With r²SCAN+rVV10 with PBEsol's Born charges and ε∞, we obtain for rutile-structured TiO2 with 2 aluminum substituted for titanium and 1 missing oxygen atom per 12 formula units (one quasi-random cell, stress-free, space group P1, the ideal rutile cell's axes a ≤ b, single domain at 0 K and fixed strain) (remark: this method missed its lab check; the cell is polar, so this may be a frozen ferroelectric's response; undoped rutile TiO2 comes out much too soft) an effective k value along c over ±1 MV/cm of 125, an electric polarisation induced by a 1 MV/cm field in the less polarisable sense of the c axis of 10.71 μC/cm2, a charged energy density at 1 MV/cm along c, in the less polarisable sense of 5.10 J/cm³, a field-induced polarization at 1 MV/cm along c (softer field polarity) of 11.33 μC/cm2 and a stored energy density at 1 MV/cm along c (softer field polarity) of 5.43 J/cm³. Calculations on TiO2 in the rutile structure with Ga on 1 of the Ti sites and Cl on 1 of the O sites in 8 formula units (minimum-energy arrangement among those tried, cell and ions relaxed to zero stress, Cm, a ≤ b along the undistorted rutile axes, single-domain state, fixed cell, 0 K) with r²SCAN+rVV10 with PBEsol's Born charges and ε∞ (remark: this method missed its lab check; the cell is polar, so this may be a frozen ferroelectric's response; undoped rutile TiO2 comes out much too soft) yield a b-axis large-signal dielectric constant κ for a ±1 MV/cm field swing of 64.7, a field-induced polarization at 1 MV/cm along the b axis, for the stiffer field polarity of 5.45 μC/cm2, a stored energy density at 1 MV/cm along the b axis for the stiffer field polarity of 2.58 J/cm³, an induced polarization ΔP at E = 1 MV/cm in the more polarizable sense of b of 5.82 μC/cm2 and an ESD at 1 MV/cm along b (softer bias polarity) of 2.80 J/cm³. With r²SCAN+rVV10 with PBEsol's Born charges and ε∞, we obtain for rutile TiO2 with 1 In for Ti and 1 interstitial H in 8 formula units (lowest arrangement found, stress-free, space group P1, the ideal rutile cell's axes a ≤ b, single domain at 0 K and fixed strain) (remark: this method missed its lab check; undoped rutile TiO2 comes out much too soft) an effective dielectric constant along the a axis over a ±1 MV/cm field range of 86.0, an a-axis polarisation induced by a field of 1 MV/cm in the less polarisable sense of 7.10 μC/cm2, a stored energy density at 1 MV/cm along a (stiffer field polarity) of 3.43 J/cm³, a field-induced polarization along a at 1 MV/cm (softer sense) of 7.96 μC/cm2 and an energy stored per unit volume at 1 MV/cm along a, in the more easily polarised sense of 3.98 J/cm³. Calculations on a rutile TiO2 supercell (8 formula units) with 4 In and 4 Ta substituting for Ti atoms (lowest arrangement found, stress-free, space group P-421m, the ideal rutile cell's axes a ≤ b, single domain at 0 K and fixed strain) with LDA (remark: the same calculation in r2SCAN+rVV10 missed its lab check; undoped rutile TiO2 comes out much too soft) yield a b-axis large-signal dielectric constant κ for a ±1 MV/cm field swing of 30.8, a P_ind along b at 1 MV/cm of 2.63 μC/cm2 and an energy storage density at 1 MV/cm along b of 1.32 J/cm³. With r²SCAN+rVV10 with PBEsol's Born charges and ε∞, we obtain for Ga-substituted rutile TiO2 with interstitial lithium (8-f.u. supercell, 2 Ga_Ti, 2 Li_i) (most stable configuration found, fully relaxed cell, C2 symmetry, parent rutile axes a ≤ b, monodomain response at 0 K and fixed strain) (remark: this method missed its lab check; functionals give different forms of the rutile cell; undoped rutile TiO2 comes out much too soft) an effective k value along c over ±1 MV/cm of 51.3, an electric polarisation induced by a 1 MV/cm field in the less polarisable sense of the c axis of 4.40 μC/cm2, a charged energy density at 1 MV/cm along c, in the less polarisable sense of 2.18 J/cm³, a field-induced polarization at 1 MV/cm along c (softer field polarity) of 4.50 μC/cm2 and a stored energy density at 1 MV/cm along c (softer field polarity) of 2.27 J/cm³. Calculations on a superlattice of alternating rutile TiO2 and SnO2 layers in the (001) orientation (7 and 1 cation planes in turn, stress-free, space group Pmna, the ideal rutile cell's axes a ≤ b, single domain at 0 K and fixed strain) with PBEsol (remark: the same calculation in r2SCAN+rVV10 missed its lab check; undoped rutile TiO2 comes out much too soft) yield an out-of-plane dielectric constant between fields of ±1 MV/cm of 206, a change in cross-plane polarization from 0 to 1 MV/cm of 18.15 μC/cm2 and a dielectric energy density under a field of 1 MV/cm applied normal to the layers of 8.16 J/cm³. With PBEsol, we obtain for perovskite-type BaTiO3 in which silicon replaces 1 of the titanium atoms in 8 formula units (stress-free, space group Cm, pseudocubic axes a ≤ b ≤ c, single domain at 0 K and fixed strain) (remark: the same calculation in r2SCAN+rVV10 missed its lab check; functionals give different space groups; seems to include a switch that may be irreversible; the cell is polar, so this may be a frozen ferroelectric's response) a b-axis large-signal dielectric constant κ for a ±1 MV/cm field swing of 212, a field-induced polarization at 1 MV/cm along the b axis, for the stiffer field polarity of 7.12 μC/cm2, a stored energy density at 1 MV/cm along the b axis for the stiffer field polarity of 3.04 J/cm³, an induced polarization ΔP at E = 1 MV/cm in the more polarizable sense of b of 30.16 μC/cm2 and an ESD at 1 MV/cm along b (softer bias polarity) of 4.59 J/cm³. With PBEsol, we obtain for perovskite-type SrTiO3 in which calcium replaces 7 of the strontium atoms in 8 formula units (one quasi-random cell, stress-free, space group Pm, pseudocubic axes a ≤ b ≤ c, single domain at 0 K and fixed strain) (remark: the same calculation in r2SCAN+rVV10 missed its lab check; functionals disagree on how polar it is; seems to include a switch that may be irreversible; the cell is polar, so this may be a frozen ferroelectric's response; omits the quantum motion that keeps real SrTiO3 non-polar) a b-axis large-signal dielectric constant κ for a ±1 MV/cm field swing of 225, a field-induced polarization at 1 MV/cm along the b axis, for the stiffer field polarity of 13.18 μC/cm2, a stored energy density at 1 MV/cm along the b axis for the stiffer field polarity of 4.74 J/cm³, an induced polarization ΔP at E = 1 MV/cm in the more polarizable sense of b of 26.50 μC/cm2 and an ESD at 1 MV/cm along b (softer bias polarity) of 5.63 J/cm³. Calculations on a rutile cell of 8 TiO2 formula units with 4 Ti replaced with Al and 2 O atoms removed (most stable configuration found, fully relaxed cell, P1 symmetry, parent rutile axes a ≤ b, monodomain response at 0 K and fixed strain) with LDA (remark: the same calculation in r2SCAN+rVV10 missed its lab check; the rutile cell is probably only metastable; undoped rutile TiO2 comes out much too soft) yield a b-axis large-signal dielectric constant κ for a ±1 MV/cm field swing of 26.4, a field-induced polarization at 1 MV/cm along the b axis, for the stiffer field polarity of 2.23 μC/cm2, a stored energy density at 1 MV/cm along the b axis for the stiffer field polarity of 1.11 J/cm³, an induced polarization ΔP at E = 1 MV/cm in the more polarizable sense of b of 2.27 μC/cm2 and an ESD at 1 MV/cm along b (softer bias polarity) of 1.13 J/cm³. With r²SCAN+rVV10 with PBEsol's Born charges and ε∞, we obtain for rutile-structured TiO2 with 2 aluminum substituted for titanium and 1 missing oxygen atom per 8 formula units (lowest-energy configuration found, (100) film under +1% biaxial strain, space group P1, ideal rutile axes, single domain, 0 K, constant strain) (remark: this method missed its lab check; undoped rutile TiO2 comes out much too soft) a large-signal out-of-plane permittivity over ±1 MV/cm of 28.6, an out-of-plane ΔP at 1 MV/cm (stiffer polarity) of 2.40 μC/cm2 and an out-of-plane energy storage density at 1 MV/cm (stiffer polarity) of 1.18 J/cm³. With LDA, we obtain for the RP-type layered perovskite Sr2TiO4 ((001) film clamped to the lattice of SrRuO3, space group I4/mmm, the ideal Ruddlesden-Popper cell's axes a ≤ b, single domain at 0 K and fixed strain) (remark: the same calculation in r2SCAN+rVV10 missed its lab check) a large-signal out-of-plane permittivity over ±1 MV/cm of 17.8, an induced polarization along the film normal at E = 1 MV/cm of 1.49 μC/cm2 and an out-of-plane W_st at 1 MV/cm of 0.74 J/cm³. With r²SCAN+rVV10 with PBEsol's Born charges and ε∞, we obtain for N-substituted rutile TiO2 with interstitial hydrogen (16-f.u. supercell, 1 N_O, 1 H_i) (minimum-energy arrangement among those tried, cell and ions relaxed to zero stress, Cm, a ≤ b along the undistorted rutile axes, single-domain state, fixed cell, 0 K) (remark: this method missed its lab check; the rutile cell can't hold a distortion that may lower it; the cell is polar, so this may be a frozen ferroelectric's response; undoped rutile TiO2 comes out much too soft) an effective k value along c over ±1 MV/cm of 261, an induced polarisation along the c axis at 1 MV/cm of 22.99 μC/cm2 and an energy stored per unit volume in a 1 MV/cm field parallel to c of 10.75 J/cm³. With r²SCAN+rVV10 with PBEsol's Born charges and ε∞, we obtain for the RP-type layered perovskite Sr3Hf2O7 ((001) film at 0% biaxial strain, space group Cmc21, the ideal Ruddlesden-Popper cell's axes a ≤ b, single domain at 0 K and fixed strain) (remark: not checked against measurements) a large-signal out-of-plane permittivity over ±1 MV/cm of 16.7, an induced polarization along the film normal at E = 1 MV/cm of 1.39 μC/cm2 and an out-of-plane W_st at 1 MV/cm of 0.69 J/cm³. Calculations on Ruddlesden-Popper Sr3Sn2O7 (stress-free, space group Cmc21, the ideal Ruddlesden-Popper cell's axes a ≤ b, single domain at 0 K and fixed strain) with PBEsol (remark: not checked against measurements) yield a b-axis large-signal dielectric constant κ for a ±1 MV/cm field swing of 17.7, a field-induced polarization at 1 MV/cm along the b axis, for the stiffer field polarity of 1.47 μC/cm2, a stored energy density at 1 MV/cm along the b axis for the stiffer field polarity of 0.73 J/cm³, an induced polarization ΔP at E = 1 MV/cm in the more polarizable sense of b of 1.49 μC/cm2 and an ESD at 1 MV/cm along b (softer bias polarity) of 0.74 J/cm³. With PBEsol, we obtain for the RP-type layered perovskite Sr2ZrO4 ((001) film at -2% biaxial strain, space group Pbca, the ideal Ruddlesden-Popper cell's axes a ≤ b, single domain at 0 K and fixed strain) (remark: not checked against measurements) a large-signal out-of-plane permittivity over ±1 MV/cm of 15.1, an induced polarization along the film normal at E = 1 MV/cm of 1.25 μC/cm2 and an out-of-plane W_st at 1 MV/cm of 0.63 J/cm³. With PBEsol, we obtain for a superlattice of alternating rutile TiO2 and SnO2 layers in the (001) orientation (alternating 2 and 1 cation planes, relaxed to zero stress, space group P21/c, ideal rutile axes with a ≤ b, single-domain response at constant strain and 0 K) (remark: the same calculation in r2SCAN+rVV10 missed its lab check; the rutile cell can't hold a distortion that may lower it; undoped rutile TiO2 comes out much too soft) an out-of-plane dielectric constant between fields of ±1 MV/cm of 47.3, a change in cross-plane polarization from 0 to 1 MV/cm of 4.10 μC/cm2 and a dielectric energy density under a field of 1 MV/cm applied normal to the layers of 2.05 J/cm³. With LDA, we obtain for anatase-phase TiO2 with 2 La substituted for Ti and 1 O atom removed in a cell of 8 formula units (space group P1, lowest-energy configuration sampled, fully relaxed at zero pressure, a ≤ b in the parent anatase frame, single domain, strain held fixed, 0 K) (remark: the same calculation in r2SCAN+rVV10 missed its lab check; the anatase cell is probably only metastable; the anatase cell is partly reconstructed) an effective dielectric constant along the a axis over a ±1 MV/cm field range of 23.0, an a-axis polarisation induced by a field of 1 MV/cm in the less polarisable sense of 1.94 μC/cm2, a stored energy density at 1 MV/cm along a (stiffer field polarity) of 0.97 J/cm³, a field-induced polarization along a at 1 MV/cm (softer sense) of 1.96 μC/cm2 and an energy stored per unit volume at 1 MV/cm along a, in the more easily polarised sense of 0.98 J/cm³. With PBEsol, we obtain for RP-phase Sr3Ti2O7 with 1 Zr_Ti per 2 f.u. (stress-free, space group C2, the ideal Ruddlesden-Popper cell's axes a ≤ b, single domain at 0 K and fixed strain) (remark: the same calculation in r2SCAN+rVV10 missed its lab check; the cell is polar, so this may be a frozen ferroelectric's response; its symmetry isn't settled) a b-axis large-signal dielectric constant κ for a ±1 MV/cm field swing of 126, a P_ind along b at 1 MV/cm of 11.05 μC/cm2 and an energy storage density at 1 MV/cm along b of 3.91 J/cm³. Calculations on TiO2 (anatase, 8 f.u.) with Ba on 1 of the Ti sites and F on 2 of the O sites (lowest-energy configuration found, relaxed to zero stress, space group P-42m, parent anatase axes with a ≤ b, single domain at 0 K and constant strain) with PBEsol (remark: the same calculation in r2SCAN+rVV10 missed its lab check) yield a b-axis large-signal dielectric constant κ for a ±1 MV/cm field swing of 49.8, a P_ind along b at 1 MV/cm of 4.32 μC/cm2 and an energy storage density at 1 MV/cm along b of 2.13 J/cm³. Calculations on Ruddlesden-Popper Ca2ZrO4 ((001) film at +2% biaxial strain, space group Pbca, the ideal Ruddlesden-Popper cell's axes a ≤ b, single domain at 0 K and fixed strain) with r²SCAN+rVV10 with PBEsol's Born charges and ε∞ (remark: not checked against measurements) yield a large-signal out-of-plane permittivity over ±1 MV/cm of 13.8, an induced polarization along the film normal at E = 1 MV/cm of 1.14 μC/cm2 and an out-of-plane W_st at 1 MV/cm of 0.56 J/cm³. With LDA, we obtain for perovskite-type CaTiO3 in which hafnium replaces 2 of the titanium atoms in 8 formula units (single-domain crystal at 0 K modeled by one zero-stress SQS, strain held fixed, space group P21, pseudocubic lattice constants a ≤ b ≤ c) (remark: the same calculation in r2SCAN+rVV10 missed its lab check; r2SCAN+rVV10 overestimates undoped CaTiO3's permittivity) an effective dielectric constant along the a axis over a ±1 MV/cm field range of 107, a polarization change ΔP along a under an applied field of 1 MV/cm of 9.36 μC/cm2 and an ESD at 1 MV/cm along a of 3.68 J/cm³. Calculations on an anatase cell of 8 TiO2 units with 1 Ba and 2 Ta occupying Ti positions (space group P2, lowest-energy configuration sampled, fully relaxed at zero pressure, a ≤ b in the parent anatase frame, single domain, strain held fixed, 0 K) with PBEsol (remark: the same calculation in r2SCAN+rVV10 missed its lab check) yield a b-axis large-signal dielectric constant κ for a ±1 MV/cm field swing of 39.3, a field-induced polarization at 1 MV/cm along the b axis, for the stiffer field polarity of 2.99 μC/cm2, a stored energy density at 1 MV/cm along the b axis for the stiffer field polarity of 1.45 J/cm³, an induced polarization ΔP at E = 1 MV/cm in the more polarizable sense of b of 3.80 μC/cm2 and an ESD at 1 MV/cm along b (softer bias polarity) of 1.98 J/cm³. With LDA, we obtain for anatase TiO2 with 1 Si for Ti in 8 formula units ((001) film at 0% biaxial strain, space group P-42m, the ideal anatase cell's axes a ≤ b, single domain at 0 K and fixed strain) (remark: the same calculation in r2SCAN+rVV10 missed its lab check) a large-signal out-of-plane permittivity over ±1 MV/cm of 23.8, an induced polarization along the film normal at E = 1 MV/cm of 2.02 μC/cm2 and an out-of-plane W_st at 1 MV/cm of 1.01 J/cm³. Calculations on rutile TiO2 with 1 Mg for Ti and 1 O vacancy in 8 formula units (lowest arrangement found, stress-free, space group Cm, the ideal rutile cell's axes a ≤ b, single domain at 0 K and fixed strain) with LDA (remark: the same calculation in r2SCAN+rVV10 missed its lab check; the cell is polar, so this may be a frozen ferroelectric's response; undoped rutile TiO2 comes out much too soft) yield an effective k value along c over ±1 MV/cm of 82.2, an electric polarisation induced by a 1 MV/cm field in the less polarisable sense of the c axis of 7.15 μC/cm2, a charged energy density at 1 MV/cm along c, in the less polarisable sense of 3.46 J/cm³, a field-induced polarization at 1 MV/cm along c (softer field polarity) of 7.24 μC/cm2 and a stored energy density at 1 MV/cm along c (softer field polarity) of 3.53 J/cm³. Calculations on TiO2 in the rutile structure with Sc on 1 of the Ti sites and Cl on 1 of the O sites in 8 formula units (minimum-energy arrangement among those tried, cell and ions relaxed to zero stress, Cm, a ≤ b along the undistorted rutile axes, single-domain state, fixed cell, 0 K) with r²SCAN+rVV10 with PBEsol's Born charges and ε∞ (remark: this method missed its lab check; seems to include a switch that may be irreversible; the cell is polar, so this may be a frozen ferroelectric's response; undoped rutile TiO2 comes out much too soft) yield an effective dielectric constant along the a axis over a ±1 MV/cm field range of 110, an a-axis polarisation induced by a field of 1 MV/cm in the less polarisable sense of 6.68 μC/cm2, a stored energy density at 1 MV/cm along a (stiffer field polarity) of 3.04 J/cm³, a field-induced polarization along a at 1 MV/cm (softer sense) of 12.61 μC/cm2 and an energy stored per unit volume at 1 MV/cm along a, in the more easily polarised sense of 3.07 J/cm³. With PBEsol, we obtain for the perovskite polymorph of YScO3 (single-domain Pnma phase at 0 K, lattice fixed at its stress-free parameters, a ≤ b ≤ c in pseudocubic notation) (remark: not checked against measurements) an effective k value along c over ±1 MV/cm of 34.3, an induced polarisation along the c axis at 1 MV/cm of 2.95 μC/cm2 and an energy stored per unit volume in a 1 MV/cm field parallel to c of 1.47 J/cm³. Calculations on a rutile TiO2 supercell (8 formula units) with 1 Sn substituting for Ti (stress-free, space group C2/m, the ideal rutile cell's axes a ≤ b, single domain at 0 K and fixed strain) with LDA (remark: the same calculation in r2SCAN+rVV10 missed its lab check; undoped rutile TiO2 comes out much too soft) yield an effective k value along c over ±1 MV/cm of 164, an induced polarisation along the c axis at 1 MV/cm of 14.45 μC/cm2 and an energy stored per unit volume in a 1 MV/cm field parallel to c of 6.65 J/cm³. Calculations on the perovskite polymorph of NaTaO3 (epitaxial (001) film, in-plane biaxial strain of -1%, orthorhombic Pnma, pseudocubic a ≤ b, monodomain, 0 K, strain held fixed) with r²SCAN+rVV10 with PBEsol's Born charges and ε∞ (remark: this method missed its lab check; the soft mode is very sensitive to the pseudopotentials) yield a large-signal out-of-plane permittivity over ±1 MV/cm of 144, an induced polarization along the film normal at E = 1 MV/cm of 12.67 μC/cm2 and an out-of-plane W_st at 1 MV/cm of 5.67 J/cm³. With PBEsol, we obtain for CaTiO3 perovskite with 2 Sc on Ti sites and 1 oxygen vacancy per 8 f.u. (lowest-energy configuration found, zero stress, space group P1, pseudocubic axes a ≤ b ≤ c, single-domain response at 0 K and constant strain) (remark: the same calculation in r2SCAN+rVV10 missed its lab check; the cell is polar, so this may be a frozen ferroelectric's response; r2SCAN+rVV10 overestimates undoped CaTiO3's permittivity) a b-axis large-signal dielectric constant κ for a ±1 MV/cm field swing of 65.1, a field-induced polarization at 1 MV/cm along the b axis, for the stiffer field polarity of 5.63 μC/cm2, a stored energy density at 1 MV/cm along the b axis for the stiffer field polarity of 2.87 J/cm³, an induced polarization ΔP at E = 1 MV/cm in the more polarizable sense of b of 5.73 μC/cm2 and an ESD at 1 MV/cm along b (softer bias polarity) of 2.90 J/cm³. Calculations on perovskite SrHfO3 with 2 La substituting for Sr and 1 Sr vacancy per 8 formula units (lowest-energy configuration found, zero stress, space group Pm, pseudocubic axes a ≤ b ≤ c, single-domain response at 0 K and constant strain) with r²SCAN+rVV10 with PBEsol's Born charges and ε∞ (remark: not checked against measurements) yield a b-axis large-signal dielectric constant κ for a ±1 MV/cm field swing of 28.7, a field-induced polarization at 1 MV/cm along the b axis, for the stiffer field polarity of 2.43 μC/cm2, a stored energy density at 1 MV/cm along the b axis for the stiffer field polarity of 1.20 J/cm³, an induced polarization ΔP at E = 1 MV/cm in the more polarizable sense of b of 2.48 μC/cm2 and an ESD at 1 MV/cm along b (softer bias polarity) of 1.24 J/cm³. Calculations on TiO2 (anatase) with mixed substitutional and interstitial Ga doping (3 in place of Ti and 1 interstitial per 12 f.u.) (space group P1, lowest-energy configuration sampled, fully relaxed at zero pressure, a ≤ b in the parent anatase frame, single domain, strain held fixed, 0 K) with LDA (remark: the same calculation in r2SCAN+rVV10 missed its lab check) yield an effective dielectric constant along the a axis over a ±1 MV/cm field range of 40.7, an a-axis polarisation induced by a field of 1 MV/cm in the less polarisable sense of 3.49 μC/cm2, a stored energy density at 1 MV/cm along a (stiffer field polarity) of 1.72 J/cm³, a field-induced polarization along a at 1 MV/cm (softer sense) of 3.55 μC/cm2 and an energy stored per unit volume at 1 MV/cm along a, in the more easily polarised sense of 1.75 J/cm³. With r²SCAN+rVV10 with PBEsol's Born charges and ε∞, we obtain for an anatase cell of 16 TiO2 units with 1 Al and 1 V occupying Ti positions (space group P1, lowest-energy configuration sampled, fully relaxed at zero pressure, a ≤ b in the parent anatase frame, single domain, strain held fixed, 0 K) (remark: this method missed its lab check; the cell is polar, so this may be a frozen ferroelectric's response) an effective dielectric constant along the a axis over a ±1 MV/cm field range of 51.1, an a-axis polarisation induced by a field of 1 MV/cm in the less polarisable sense of 4.24 μC/cm2, a stored energy density at 1 MV/cm along a (stiffer field polarity) of 2.10 J/cm³, a field-induced polarization along a at 1 MV/cm (softer sense) of 4.63 μC/cm2 and an energy stored per unit volume at 1 MV/cm along a, in the more easily polarised sense of 2.37 J/cm³.